| formula | case | method | remark | result |
|---|---|---|---|---|
| perovskite-phase SrTiO3 with Zr occupying 1 of the Ti sites in 4 formula units | (001) epilayer on SrRuO3 with no strain relaxation, space group P1, pseudocubic axes chosen so that a ≤ b | PBEsol | not checked against measurements; functionals give different space groups; for one orientation of the dopants; omits the quantum motion that keeps real SrTiO3 non-polar; includes local shifts around the defects | mean Ti polar displacement ⟨ua⟩ 0.015 Å; average polar displacement of Ti along b 0.014 Å; mean Ti polar displacement along the c axis 0.098 Å |
| non-crystalline In–Ga–Zn oxide with [In]:[Ga]:[Zn] = 1:4:1 | O atom (neighbours Ga at 1.83 Å (which has 4 O), Zn at 2.04 Å (4 O), In at 2.20 Å (6 O); 3.07 Å from the defect) at an O vacancy (charge +1; the missing O was bonded to 1 Ga and 2 Zn; nearest metals Ga at 1.8 Å, Zn at 2.0 Å, Zn at 2.3 Å, Ga at 3.2 Å and Ga at 3.5 Å) | HSE06 on r²SCAN geometries | not checked against measurements; a learned potential made the glass; this form is never the stable one in HSE06 | one-third of the trace of the ¹⁷O hyperfine tensor -26.8 MHz; principal ¹⁷O hyperfine coupling constant of smallest magnitude -21.0 MHz; intermediate-magnitude principal value of the ¹⁷O hyperfine tensor -21.2 MHz; largest-magnitude principal value of the ¹⁷O hyperfine tensor -38.4 MHz |
| gas-phase dissociative electron attachment e⁻ + TiMeF3 → TiF3 + CH3⁻ | - | PBE0-D3(BJ)//ωB97X-D3(BJ) | not checked against measurements | thermochemical threshold at 0 K 2.48 eV |
| gas-phase dissociative ionization e⁻ + AuMe(C2H4) → AuMe + C2H4⁺ + 2 e⁻ | - | r²SCAN-D4//ωB97X-D3(BJ) | not checked against measurements | thermochemical threshold at 0 K 11.47 eV |
| (101)-oriented α-cristobalite SiO2 with 4.9 single surface silanol groups per square nanometer | etch step (*O)3SiF + MeOH(g) → (*O)2SiF(OCH3) + *OH (MeOH breaking the Si-O back bond), simulation box with 1.63 nm² in-plane area | r²SCAN+rVV10 | this method missed its lab check on barriers; a higher saddle may lie on the way | E(TS) − E(adsorbed reactants) 1.53 eV; ETS (relative to separated reactants) 0.77 eV; activation energy of the reverse reaction 0.43 eV |
| gas-phase dissociation Zr(NCO)(OMe)3 → Zr(OMe)3 + NCO | - | B2GP-PLYP-D3(BJ)//ωB97X-D3(BJ) | not checked against measurements | bond dissociation energy at 0 K 5.41 eV |
| bare AlN(10-10) | band of the antisymmetric C-H stretch of CH3 bonded to Si (the lower in wavenumber of 2 such; 2 modes per cell) at the reacting site after the step SiMe3(NMe2) → SiMe3* + NMe2*, computational cell 0.9 nm² in area | r²SCAN+rVV10 | the product may have lower forms | intensity-weighted mean harmonic frequency 3089 cm^-1; anharmonic vibrational frequency in the Morse approximation 2963 cm^-1; ν̃_harm with H replaced by ²H 2284 cm^-1 |
| self-trapped holes (a peroxide at charge +2) in amorphous InGaZnO4 | on atoms within a few Å of an O site at the top of the valence band, originally bonded to Zn at 1.87 Å, Zn at 1.90 Å, In at 2.06 Å | DD-PBE0 | a learned potential made the glass; not checked against measurements, and a related check on crystals missed; a single hole may be bound too weakly; one site in one model; a lower form of another sort isn't counted | effective correlation energy U_eff -0.60 eV |
| Ta((CH3)3CN)(N(CH3)2)3(NH3) adsorbed on N-terminated ε-TaN(10-11) | - | rev-vdW-DF2 | - | sum of net atomic Bader charges over the adsorbate -0.15 e; adsorption-induced work function change at a coverage of one adsorbate per 1.96 nm² -0.96 eV; highest adsorbate normal-mode frequency (harmonic approximation) 3447 cm^-1 |
| t-HfO2 (101) slab in vacuum (P42/nmc, 6 cation layers) | hkl for a 3.6 × 3.6 × 5.2 Å cell, adsorbate-free, 1 Hf → Ba substitution + 1 O vacancy per 45 Å² cell, Ba in cation layer 1 from the surface | PBEsol on r²SCAN+rVV10 geometries | the same calculation in r2SCAN+rVV10 missed its lab check; the doped film is only metastable; includes the doped film's leaving its phase with the dopants in the middle | segregation energy from the film's middle (negative if favorable) -2.001 eV per Ba |
| tetragonal (P42/nmc) HfO2 supercell with 12.5 Y atoms per 100 cation sites and 3.12 compensating vacancies per 100 O sites, with the dopants filling consecutive cation planes stacked along [001] of the polar phase | unstrained Hf28Y4O62 supercell | r²SCAN+rVV10 | not checked against measurements; the tetragonal cell is distorted, and is tetragonal only on average | pseudocubic short-axis length 5.102 Å; bpc (apc ≤ bpc ≤ cpc) 5.113 Å; longest cell edge in the pseudocubic setting 5.138 Å |
| the aqueous cleavage of the Si-O bond of Si(OSiH3)(OH)F-OSiH3 (a cluster model of SiO2) by HF with H3O⁺ | 3 further explicit waters, etchant at 1 mol/L, its parts already together, associative path | LC-ωPBE-D3(BJ)/SMD//B3LYP-D4 | this method missed its lab check | Gibbs energy ΔG of the post-reactive complex relative to the reactants at infinite separation (25 °C) 30.2 kJ/mol |
| MoI/Mo5Si3(110) (Si-terminated) | - | rev-vdW-DF2 | this method missed its lab check | reaction energy of formation from solid molybdenum, gaseous HI and gaseous H2 -0.97 eV |
| gaseous SiF2ClBr | name: bromochlorodifluorosilane | PBE0-D3(BJ)//ωB97X-D3(BJ) | not checked against measurements | AEA 0.81 eV; vertical electron detachment energy of the anion 2.91 eV |
| gas-phase dissociative electron attachment e⁻ + Sn(iPr)(NMe2)3 → Sn(iPr)(NMe2)2⁻ + NMe2 | - | ωB97M-V//ωB97X-D3(BJ) | not checked against measurements | thermochemical threshold at 0 K 0.51 eV |
| Al adatom on CuAl(100) (C2/m, Al/Cu termination) | ideally cut slab, termination of lowest surface energy, bulk cell with β = 125° | r2SCAN | not checked against measurements; a lower path may exist; this ideal face wouldn't be stable in equilibrium | ν0 across [0-10] from the Vineyard formula 7.4 THz; absolute value of the imaginary vibrational frequency at the transition state, across [0-10] 2.1 THz |
| gaseous SiH2F | name: fluorosilyl radical | r²SCAN-D4//ωB97X-D3(BJ) | - | IP_ad 8.26 eV |
| isolated neutral K–La atom pair | energy: CM frame, scattering: classical, potential: repulsive part, state: lowest found | scalar-relativistic LDA | not checked against measurements | elastic momentum-transfer cross section Qm at 100 eV 4.85 Å²; elastic momentum-transfer cross section Qm at 300 eV 2.87 Å²; elastic momentum-transfer cross section Qm at 1000 eV 1.44 Å²; elastic momentum-transfer cross section Qm at 3000 eV 0.719 Å² |
| ferroelectric orthorhombic (Pca2_1) Hf0.75Zr0.25O2 with 4.69% uncompensated oxygen vacancies (per O site) | zero stress, single Hf24Zr8O61 SQS, single domain, axis 1 ∥ long axis, axis 3 ∥ P (fluorite reference) | PBEsol | not checked against measurements | stiffness coefficient C44 85 GPa; stiffness coefficient C55 86 GPa; stiffness coefficient C66 125 GPa |
| 4H-SiC | W_i center, in the most stable geometry along its diffusion pathway | r2SCAN | a rival form or path lies close; not checked against measurements | relaxation volume in charge state 0 15.5 Å3 |
| isolated neutral P–K atom pair | lowest state found, head-on (180° c.m. scattering), c.m. energies | scalar-relativistic MP2 | not checked against measurements | closest-approach distance at 1 eV 2.165 Å; closest-approach distance at 3 eV 1.897 Å; closest-approach distance at 10 eV 1.517 Å; closest-approach distance at 30 eV 1.236 Å; closest-approach distance at 100 eV 0.958 Å; closest-approach distance at 300 eV 0.679 Å |
| AbA/BcB/CaC-stacked 3-layer MoS2 | sites labeled bottom to top, uppercase for anions and lowercase for cations | LDA | not checked against measurements; the LDA lacks long-range dispersion | interlayer binding energy Eb per interface 12.69 meV/Å^2 |
| [CrO2Cl2(H2O)2] (solvent: water) | dist. oct., spin mult. 1 | B3LYP-D4/C-PCM with no outer waters | - | bond distance R(Cr–Cl) 2.277 Å; Cr–O_oxo distance 1.557 Å; shortest Cr–O(water) distance 2.272 Å; maximum Cr–O(water) bond length 2.280 Å |
| ethylenediamine-mediated aqueous Si–N bond hydrolysis in the SiF3-N(SiH3)2 cluster model of SiN_x | 3 additional explicit water molecules, 1 M etchant, associative mechanism | PBE0-D3(BJ)/SMD//B3LYP-D4 | this method missed its lab check; the change with temperature is unreliable; ωB97M-V's Si-N barriers are far below those from measured etch rates | per-bond log10 TST rate (rate in s⁻¹) for 1 M etchant at T = 80 °C 6.2 |